Computed values

amorphous InGaZnO4 (cooled at 3 K/ps), O atom (bonded to 3 In and 1 Ga; 3.81 Å from the defect) at an O vacancy holding one H (charge -1; as H on metal; the missing O was bonded to 2 In and 1 Ga; nearest metals Ga at 1.5 Å, In at 1.8 Å, In at 2.3 Å, Zn at 3.1 Å and Zn at 3.2 Å) by DFT-r2SCAN (remark: such values missed their lab check; a learned potential made the glass; it may ionize in a larger cell; metals trap two of the electrons, and in HSE06 such forms are almost never as stable as charge +1) → ¹⁷O quadrupolar coupling constant C_Q -2.55 MHz, asymmetry parameter η of the electric field gradient tensor 0.35